Computed values

r2SCAN run on Ag2Cu in No. 156, indium substituting for silver (site 6 of 6), 1 in 24 finished: substitution energy = -0.17 eV
BEEF-vdW run on Ga3Al4N7 in No. 12, neutral aluminum vacancy (site 1 of 2), 42-atom cell, from the pure elements (remark: doubtful: it includes the strain energy of another functional's geometry) finished: formation energy = 6.68 eV
v2-sregTM run on LaCuCoP2 in No. 119, lutetium substituting for lanthanum, 1 in 5 finished: density of states within about 0.4 eV of the Fermi level = 0.493 states/eV per atom
PBEsol run on V2MoMn in F-43m, (110) surface, 8.3 Å film finished: work function = 4.78 eV
r2SCAN run on Ti2MoCo3Si3 in No. 38 finished: calculated band gap = 0.00 eV
PET-OMat-S (machine-learned potential) run on chalcopyrite CuInTe2, hafnium substituting for indium, 1 in 8 finished: substitution energy = 0.17 eV
HSE06 run on ZrV4W in F-43m, neutral W vacancy, 24-atom cell, from the pure elements (remark: doubtful: it includes the strain energy of another functional's geometry) finished: formation energy = 4.83 eV
HSE06 run on RhPt2Zn in No. 166, (11-20) face, 9.6 Å film finished: work function = 4.72 eV
HSE06 run on ZnSe in Pmmn, (100) surface, 6.0 Å film finished: ionization potential = 6.49 eV [experimental value: ZnSe (F-43m): ionisation energy = 6.7 eV (approximate)]
r2SCAN run on La8SnSb3Te4 in R-3m, neutral La vacancy (next to 3 Sb and 3 Te), 32-atom cell finished: mean outward shift of the defect site's first shell of neighbours = 0.019 Å, largest shift of a host atom = 0.072 Å
HSE06+D3(BJ) run on BaBi4O6Cl2 in I4/mmm, neutral O vacancy (next to 2 Bi), 26-atom cell, from the pure elements (remark: doubtful: it includes the strain energy of another functional's geometry) finished: formation energy = 2.21 eV
r2SCAN run on SrPd2Sb2 in P4/nmm, (100) surface, 6.9 Å film finished: surface energy = 0.77 J/m2
PBEsol run on BiAs3 in No. 166, neutral bismuth vacancy, 32-atom cell, As-rich finished: formation energy = 1.57 eV
HSE12s run on Ru5PdGa6 in Immm, (001) surface, 12.7 Å film (remark: doubtful: it includes the strain energy of another functional's geometry) finished: surface energy = 2.17 J/m2
SevenNet-0 (machine-learned potential) run on BaCuSO in No. 47 finished: elastic Debye temperature = 244.6 K
PBEsol run on LaYO3 in Pmn21 finished: energy of mixing from Y2O3 and La2O3 in the Pnma structure = 34.89 meV/atom